Simulation summary

Crystal & Case & Functional & Remark & log10 reaction rate (s⁻¹ per free site, from gas, 1 Torr, 25 °C) & log10 reaction rate (s⁻¹ per free site, from gas, 1 Torr, 250 °C) & log10 reaction rate (s⁻¹ per free site, from gas, 1 Torr, 600 °C) & log₁₀ of the surface reaction rate constant k (s⁻¹) from the adsorbed state at 25 °C & log₁₀ of the surface reaction rate constant k (s⁻¹) from the adsorbed state at 250 °C \\
\hline
α-cristobalite SiO2(101) slab terminated by 4.9 single Si–OH groups per nm² of surface & etch step (*O)Si(CH3)3 + HCl(g) → *OH + SiCl(CH3)3(g) (HCl breaking the last Si-O back bond), lateral cell size: 1.63 nm² & transition-state theory on r2SCAN+rVV10 & this method missed its lab check on barriers & -15.3 & -7.9 & -3.9 & -8.6 & 0.6 \\